First-principles data

Zn2SSe [P-4m2]
functional: GGA-PBEsol
remark: without LO-TO splitting
highest zone-center phonon frequency: 286 cm-1

AlCu [P-6m2], +2.4% isotropic strain within the (0001) plane
functional: PBEsol+D3(BJ)-ATM
remark: without LO-TO splitting
highest zone-center phonon frequency: 328 cm-1